LiNbO3-type ZnGeO₃ in R3c by MACE-MPA-0+D3(BJ) (machine-learned potential) → volume 9.7 Å³/atom
HfTiIr₂Si₄ in Pm, Co substituting for Ir (site 1 of 2), sublattice concentration 1/8 by r2SCAN → density of states within about 0.4 eV of the Fermi level 0.488 states/eV per atom
L12 VPt₃, (111) surface plane, slab thickness = 11.3 Å by r2SCAN → surface energy 1.93 J/m2
Bi₂Sb₂Se₅S, 2D form by MACE-MPA-0 (machine-learned potential) → energy of mixing from BiSbS3 and BiSbSe3 as such sheets 2.884 meV/atom
ZrNbO₄ in P4̄m2, neutral missing O atom (next to 2 Zr), 24-atom supercell, referenced to the pure elements by LDA (remark: doubtful: it includes the strain energy of another functional's geometry) → formation energy 5.86 eV
CrNbS₂Se₂ in P2/m by rev-vdW-DF2 → lattice constant a 5.791 Å, lattice constant b 3.399 Å, lattice constant c 5.958 Å, density 5.198 g/cm³, mean distance to the nearest neighbour 2.430 Å, β of the conventional cell 91.04 °
AuAgIn in F4̄3m, neutral missing Ag atom, cell size N_atoms = 24 by PBEsol → mean outward shift of the defect site's first shell of neighbours -0.046 Å, largest shift of a host atom 0.046 Å
Na₄PdAu₃Pb₄ in C222 by PBE → density of states within about 0.4 eV of the Fermi level 0.300 states/eV per atom